First-principles data

[PBEsol] infinite-layer CuCaO₂, (100)-plane biaxial strain: -4.5%, cell clamped out of plane: average nearest-neighbor distance = 1.983 angstrom, shortest Ca–neighbor distance in the first coordination shell = 2.367 angstrom, distance from calcium to the furthest atom in its first coordination sphere = 2.434 angstrom
[LDA] W₂TiTa (F4̄3m): DOS near EF (about ±0.2 eV) = 1.089 states/eV per atom, average Fermi velocity = 5.455 10⁵ m/s
[AM05] TiO₂ (P3₁21) (remark: doubtful): hole conductivity effective mass (directional harmonic mean) = 1.663 m_e; vs measured: TiO2 (anatase, I41/amd): hole mass = 0.8 m_e
[PBE] Ta₂SiS₂ (R3̄m), under biaxial strain of -0.5% in the (0001) plane: DOS near EF (about ±0.2 eV) = 0.347 states/eV per atom
[PBEsol] HfZrCrN3 (I4mm), on the lattice of HfZrTiN3: mean ρ0 × λ over crystal directions = 9.869 10⁻¹⁶ Ω m², in-plane ρ0 × λ (⊥ c) = 7.579 10⁻¹⁶ Ω m², ρ0λ along c = 24.94 10⁻¹⁶ Ω m²
[MACE-MPA-0 (machine-learned potential)] VHfCSi (R3m): V/N = 13.7 Å³/atom
[r2SCAN] Ba3Ti2SnO9 (Cmmm), +1.2% uniaxial strain along [100] (remark: doubtful): hole conductivity effective mass (directional harmonic mean) = 1.253 m_e
[rev-vdW-DF2] Ge₅O₆ (P2₁/c): conduction-band effective mass = 0.51 m_e
[r2SCAN+rVV10] ordered Ge₀.₂₅Si₀.₇₅C (Pmm2), (001)-plane biaxial strain: -3%, cell clamped out of plane: DOS near EF (about ±0.2 eV) = 0.184 states/eV per atom, E_strain = 25.35 meV/atom, direction-averaged in-plane stress σip (positive for tension) = -12.65 GPa
[GLLB-SC] Suzuki phase MgLi₆F₈, under biaxial strain of +2% in the (110) plane (remark: doubtful): hole conductivity effective mass (directional harmonic mean) = 1.181 m_e
[PET-OMat-S (machine-learned potential)] Ag8Cu7Al (P3m1): modulus of rigidity (Hill average) = 31.50 GPa, Hill Young's modulus EH = 85.86 GPa, elastic stiffness coefficient c11 = 146.3 GPa, elastic stiffness coefficient c12 = 93.62 GPa, elastic stiffness coefficient c13 = 71.94 GPa, elastic stiffness coefficient c33 = 172.2 GPa
[GW (G0W0 from PBEsol)] H2CdSiO4 (Pm): computed minimum direct energy gap = 4.561 eV